| Formula | Space group | Functional | Volume per atom [Å3/atom] |
|---|---|---|---|
| PtKRbTe$_2$ | Imm2, no. 44 | SevenNet-l3i5+D3(BJ) (machine-learned potential) | 33 |
| HfCu$_2$S$_3$ | P2$_1$/m, no. 11 | HSE | 20 |